With PBEsol ΔSCF on HSE06 geometries, we obtain for an O atom (bonded to 1 Al at 1.80 Å, 1 Ga at 1.90 Å and 2 Zn at 2.01 to 2.19 Å; 2.6 Å from the defect's centre; 0.4 Å into the amorphous Al2O3 from the interface) at an O vacancy with added N (charge +2; spin moment 1 μB; 0.6 Å into the amorphous InGaZn4O7 from the interface) in a stack of amorphous Al2O3 on amorphous InGaZn4O7 (remark: atoms' shifts narrowly missed their lab check; one small model of the interface; the mean of any spin-split line; includes a wider rearrangement of the stack) a ΔBE(O 1s) vs. the interior mean of defect-free amorphous Al₂O₃ of 0.50 eV. With r2SCAN-D4//rev-vdW-DF2, we obtain for solid Zn(C8H14NO)2 (C8H14NO has SMILES CCCN=C(C)C=C(C)[O-]) (molecular crystal, C2, Z = 2 (primitive cell)) (remark: the same calculation in rev-vdW-DF2 missed its lab check on differences between like compounds) a heat of sublimation at 298 K of 129.3 kJ/mol. Calculations on an O–H defect pair (O_{P}–Hᵢ) in zincblende InP (space group F4̄3m, No. 216) (charge +1, spin 1/2, about C3v symmetry, nucleus: O with 1 H at 0.99 Å and 3 In at 2.39 to 2.41 Å, part of the defect, 0.99 Å from the atom with the most spin) with hybrid DFT (HSE06) (remark: this charge is never the stable one) yield a ¹⁷O Fermi contact term of -124 MHz, an anisotropic part b of the ¹⁷O hyperfine interaction (A∥ = a_iso + 2b) of -9.32 MHz, a ¹⁷O nuclear quadrupole coupling e²Qq/h of -4.03 MHz, an EFG asymmetry parameter η of 0.00, a spin density integrated over the atom's Voronoi cell of 0.063 electrons and a net s-electron spin within the atom's projector augmented-wave sphere of 0.013 electrons. With r2SCAN on r2SCAN+rVV10 geometries, we obtain for a free-standing (101) film of 6 cation layers cut from anatase (I41/amd) TiO2 (2×1 cell, bare, doped with 1 Ce for Ti per 39 Å² cell, dopants in the second cation layer) (remark: the same calculation in r2SCAN+rVV10 missed its lab check) a segregation energy of Ce from the film's middle, negative if favorable of -0.079 eV per Ce. Calculations on Sn on In's site with added F near the interface of amorphous HfO2 on amorphous In2O3 (0.3 Å into the amorphous In2O3 from interface 1) with HISS (remark: one site in one model; includes a wider rearrangement of the stack; involves a charge at which the stack's own anions bond to each other; its depth differs with its charge; the same calculation in HSE06 missed its lab check) yield a Fermi level above the amorphous In₂O₃ VBM at which charge states +2 and 0 have equal formation energy of 1.51 eV. With r2SCAN+rVV10 on rescaled PBEsol geometries, we obtain for a kink in the step along [011] on the (100) surface of Ir (space group Fm-3m) (unreconstructed, from the vicinal (29 -5 3) surface with kinks 10.8 Å apart and terraces 9.8 Å wide) (remark: this method missed its lab check) an energy cost of forming a single kink of 280 meV, an inverse linear density of thermal kinks estimated at 25 °C with no kink–kink interaction of 7300 nm, an inverse linear density of thermal kinks estimated at 200 °C with no kink–kink interaction of 130 nm and an inverse linear density of thermal kinks estimated at 400 °C with no kink–kink interaction of 17 nm. With r2SCAN+rVV10, we obtain for a gain peak (mostly the O-H stretch of OH bonded to Hf and Si) in the infrared difference spectrum (after less before, reacting groups only, field normal to the surface, 20 cm-1 line width) of the step O-HfCl(OH)2* + H2O → O-Hf(OH)3* + HCl (earlier: HfCl4 binds at O-H and loses Cl as HCl, then H2O replaces the grafted group's Cl with OH, releasing HCl (twice)) on hydroxylated (101) face of α-cristobalite SiO₂ with 4.9 OH nm⁻² present as single silanols (cell covering 1.6 square nanometres) (remark: such values missed their lab check in r2SCAN+rVV10; the product may have lower forms) a ν̃_harm of 3697 cm^-1. With r2SCAN ΔSCF on r2SCAN+rVV10 geometries, we obtain for an N atom (bonded to H, N and C) of intact adsorbed benzotriazole on clean Ge(100)-p(2×2) with buckled dimers (coverage = 0.78/nm2) (remark: not checked against measurements) an initial-state part of the N 1s shift (relative to N bonded to H, C and N in gaseous benzotriazole) of 1.69 eV. Calculations on the removal of one surface atom as Rh(g) on Rh(111) + 1.3 F/nm² (adsorbed on the bare surface) (simulation cell with a 0.75 nm² cross-section parallel to the surface) with rev-vdW-DF2//r2SCAN+rVV10 (remark: not checked against measurements; an upper bound; its electronic state is in doubt; r2SCAN+rVV10's magnetism here may be an artefact) yield an energy of removal at the most favourable site found, using surface ligands where any are needed of 7.05 eV. Calculations on a Si–vacancy defect pair (Si_{B}–v_{B}) in BN (space group F4̄3m, No. 216) (charge -1, spin 1/2, about Cs symmetry, nucleus: N with 4 B at 1.56 to 1.58 Å, 2.43 Å from the atom with the most spin, mean of 2 alike) with r2SCAN on HSE06 geometries (remark: in a test radical the isotropic part was over 25% off the all-electron value) yield a ¹⁴N isotropic hyperfine coupling constant of 9.34 MHz and a nitrogen-14 anisotropic hyperfine parameter (A∥ − a)/2 of 2.82 MHz. With RPBE//rev-vdW-DF2, we obtain for Ni(tmeda)Cl adsorbed on Al-terminated Ni2Al3(10-11) (tmeda: tetramethylethylenediamine) (remark: the same calculation in rev-vdW-DF2 missed its lab check) a formation energy w.r.t. Ni(s) + CH₄(g) + NH₃(g) + HCl(g) + H₂(g) of 4.70 eV. With TASK on r2SCAN geometries, we obtain for 4H-SiC (P63mc) with Pb on 1.56% of the C sites (7.6×10²⁰ cm⁻³) (periodic array of neutral dopants, site beside 4 Si (hexagonal), at the undoped r2SCAN lattice, site symmetry 3m, no spin-orbit coupling) (remark: not checked against measurements; another form is close in energy, and other methods may prefer it) an electron–dopant scattering potential (rms matrix element × cell volume) for states 1.18 Å⁻¹ apart and 0.00 eV from the band edge of 130 eV Å³. Calculations on the etch step *Ga + *NH2 + HCl(g) + H2O(g) → *Ga-Cl + H2O(g) + NH3(g) (HCl turning NH2 into NH3, with H2O as the proton's relay) on GaN(0001), with NH2 on three in four of the top Ga atoms and NH3 on the rest (1.05 nm² cell) with rev-vdW-DF2//r2SCAN+rVV10 (remark: not checked against measurements; the polar slab has an unscreened field) yield a total adsorption energy of both molecules before reaction, negative if bound of -0.82 eV, a ΔE (separated reactants → separated products) of -1.29 eV, an energy of reaction from the isolated reactants to the adsorbed products, without desorption of -1.73 eV and an energy to desorb both gaseous products of 0.44 eV. With r2SCAN+rVV10, we obtain for a (101̄0)-cut slab of B4 (wurtzite, P63mc) AlN with 6 cationic layers and vacuum on both sides (3×2, bare, 1 Ga for Al per cell (92 Å²), dopants in the cation layer just beneath the outermost one) (remark: this method missed its lab check) an E(Ga at site) − E(Ga at mid-film), negative if favorable of -0.037 eV per Ga. With HSE06 (partly with r2SCAN force constants) + T-matrix and Boltzmann transport, we obtain for Cr on C's site in 4H-SiC (space group P63mc) (4H polytype, quasi-cubic (k) C site, neutral, 2 unpaired electrons, Cr relaxed off the site, like an interstitial beside a vacancy, 1e20 defects/cm³, averaged over directions) (remark: the same calculation in r2SCAN missed its lab check; leaves out scattering by the defect's spin or reorientation; from a small supercell, whose images affect the defect strongly) a phonon thermal conductivity at 200 K of 269 W m⁻¹ K⁻¹, a phonon thermal conductivity at 400 K of 121 W m⁻¹ K⁻¹ and a phonon thermal conductivity at 600 K of 83.8 W m⁻¹ K⁻¹. Calculations on the removal of one surface atom as GaH3(g) on H/GaAs(110) with 13.3 H atoms nm⁻² adsorbed on the originally clean surface (simulation cell with a 1.35 nm² cross-section parallel to the surface) with rev-vdW-DF2//r2SCAN+rVV10 (remark: not checked against measurements; a rebuilt layer, which a real surface needn't reach; an upper bound) yield an energy of removal at the most favourable site found, using surface ligands where any are needed of 1.94 eV. Calculations on in-plane migration of the substitutional Ru plus Al-site vacancy pair along the Σ3 (112)[11̄0] symmetric tilt boundary of RhAl with the CsCl structure with DFT (r2SCAN) (remark: not checked against measurements; the defect's lowest form includes an antisite, and might come apart; not relaxed in its magnetic state) yield a segregation energy relative to the same defect in bulk RhAl (negative = favourable) of -0.97 eV. Calculations on an O atom (neighbours Ga at 1.90 Å (which has 4 O), Ga at 1.93 Å (4 O), Zn at 2.04 Å (4 O), In at 2.33 Å (5 O); 3.16 Å from the defect) at an O vacancy (charge 0; the missing O was bonded to 2 In and 2 Zn; nearest metals In at 1.5 Å, Zn at 1.8 Å, Zn at 2.2 Å, Ga at 3.0 Å and In at 3.1 Å) in amorphous In-Ga-Zn-O (In:Ga:Zn = 1:1:4) with HSE06 ΔSCF on r2SCAN geometries (remark: not checked against measurements; a learned potential made the glass) yield an O 1s chemical shift in binding energy, referenced to the average of all O sites in the defect-free film of 0.73 eV. With optB86b-vdW on r2SCAN geometries, we obtain for Sn substituting for C in Ta₂AlC (tantalum aluminum carbide) (space group P6₃/mmc, No. 194) (remark: not checked against measurements) a solution energy of Sn relative to bulk Sn and diamond of 9.00 eV. With ωB97X-D3(BJ), we obtain for gaseous PMe2(tBu) (name: (tert-butyl)dimethylphosphine) an energy of zero-point vibrations of 5.413 eV. Calculations on Br in an interstitial position in cubic BAs (in the lowest-energy configuration along its migration path) with DFT-PBEsol (remark: not checked against measurements) yield a lowest principal value of the elastic dipole tensor for q = +1, EF = E_VBM (positive = expansive) of 10.5 eV, an elastic dipole tensor, middle principal component, q = +1, EF at VBM, positive if the defect expands the lattice of 15.2 eV and a P_max(q = +1, EF = E_VBM), largest eigenvalue of the elastic dipole tensor (positive = expansion) of 48.0 eV. Calculations on the reaction Si3H8* → SiH3SiHSiH3* + H* on Si-terminated NiSi2(111) precovered with 15.6 Ni per nm² (1.15 nm² cell) with optB88-vdW//rev-vdW-DF2 (remark: not checked against measurements; an adsorbate has partly split; it may split as it lands; the surface itself rearranges; an adsorbed state may be short-lived) yield a reaction energy with each species adsorbed separately of 0.66 eV. With DFT (r2SCAN), we obtain for Bi on Y's site in cubic Y2O3 (space group Ia-3) (on the Y site with 6 O neighbours at a mean 2.28 Å, net spin 1 μB at charge -1 and 0 μB at charge -2, in a metastable form at charge -2) (remark: one charge is never the lowest (negative U); the host also self-traps holes; such energies were too low in their lab check) a vertical photoluminescence energy for hole capture at charge -2 of 2.74 eV. Calculations on Mg on Al's site next to Y on Al's site in alpha-Al2O3 (space group R-3c) (charge +2, spin 3/2, about C1 symmetry, nucleus: Y with 8 O at 2.07 to 3.00 Å, part of the defect, 3.05 Å from the atom with the most spin) with PBEsol on HSE06 geometries (remark: the isotropic part lacks core polarization) yield an isotropic HFCC of ⁸⁹Y of -5.53 MHz and an anisotropic ⁸⁹Y hyperfine parameter b (A∥ = a + 2b) of -1.62 MHz. With r2SCAN+rVV10, we obtain for methanol vapor adsorbed on unpassivated Ag(111) (associative (non-dissociative) adsorption at 0.87 nm⁻²) a shortest O_ads–Ag_surf bond distance of 2.49 angstrom, a largest Δr(C–O) upon adsorption of 0.012 angstrom, a largest Δr(C–H) upon adsorption of -0.006 angstrom and a largest Δr(O–H) upon adsorption of 0.005 angstrom. With hybrid DFT (HSE06), we obtain for a regular Ge-Si bond near the interface of SiO2 on Ge(001) (0.2 Å into the amorphous SiO2 from interface 2, at a site bonded to 2 Ge + 1 O + 1 Si, Fermi level at the VBM of Ge) (remark: one site in one model; a lower state of another sort isn't counted; not checked against measurements) a formation energy referenced to the neutral as-built site, charge state 0 of 0.00 eV. With B2GP-PLYP-D3(BJ)//ωB97X-D3(BJ), we obtain for the gas-phase dissociative ionization e⁻ + Hf(OMe)4(OMe2) → Hf(OMe)4⁺ + Me2O + 2 e⁻ (remark: not checked against measurements) a 0 K thermochemical limit for the reaction of 9.70 eV. With r2SCAN on HSE06 geometries, we obtain for a F–vacancy defect pair (F_{O}–v_{Ga}) in beta-Ga₂O₃ (charge -1, spin 1/2, on the Ga site with 4 O at a mean 1.84 Å and the O site with 3 Ga at a mean 1.91 Å, about Cs symmetry, nucleus: F with 2 Ga at 1.95 to 1.96 Å, part of the defect, 7.44 Å from the atom with the most spin) a spin density integrated over the atom's Voronoi cell of 0.000 electrons. With RPBE on r2SCAN geometries, we obtain for Sn_W substitutional defect in amorphous Ta₄₀W₃₅Si₂₅ (unweighted average over sites) (remark: not checked against measurements; a learned potential made the glass; only 1 site gave a value; sites were chosen for an easy hop of the host's atom) an energy gained on bringing a W vacancy from far away to a neighbouring site of 0.14 eV, a ΔE‡ for the hop into a neighboring W vacancy of 0.90 eV and an activation energy offset from tungsten self-diffusion by vacancy hopping (migration energy difference minus vacancy binding energy) of -1.82 eV. With B2GP-PLYP-D3(BJ)//ωB97X-D3(BJ), we obtain for the gas-phase ion-pair formation e⁻ + LaCl2(OtBu) → LaCl2⁺ + OtBu⁻ + e⁻ (remark: not checked against measurements) a 0 K thermochemical limit for the reaction of 9.24 eV. Calculations on an O atom (bonded to C, and to Hf of the surface) of intact adsorbed acetic acid on hydroxylated (001) face of monoclinic-phase HfO₂ bearing 7.6 bridging OH groups per square nanometer (coverage = 0.95/nm2) with r2SCAN+rVV10 (remark: at best metastable, as a reacted form is lower) yield an internuclear distance of the oxygen-carbon bond of 1.24 angstrom, an oxygen–hafnium bond distance to the surface of 2.29 angstrom and a perpendicular height above the outermost heavy atom of the adsorbate-free substrate of 0.9 angstrom. Calculations on Mg on Si's site in zinc-blende GeSi (space group F-43m) (ordered model, neutral, 2 unpaired electrons, 1e20 defects/cm³) with r2SCAN + T-matrix and Boltzmann transport (remark: this method missed its lab check; leaves out scattering by the defect's spin or reorientation; the change in the bonds probably reaches beyond the atoms calculated; rough, as its electronic state depends on the k-points; the real, disordered material conducts heat much less well; sensitive to a small gap between the defect's levels) yield a loss of lattice thermal conductivity (LTC) at room temperature of 67 % and a 1/κ_defective − 1/κ_pristine at room temperature of 16 m K/kW.